MgGa₂Te₂Se₂ [C2] by r²SCAN (remark: signs depend on the cell's orientation) → nonlinear optical coefficient d16 -47.6 pm/V, nonlinear optical coefficient d23 39.3 pm/V, nonlinear optical coefficient d14 -7.44 pm/V, nonlinear optical coefficient d22 0.22 pm/V
KBPO₄F [Cc] by r²SCAN → refractive index for light polarized at θ = 6° from z and φ = 0° from x 1.480, refractive index for light polarized at θ = 84° from z and φ = 180° from x 1.504, index of refraction for b-polarized light 1.510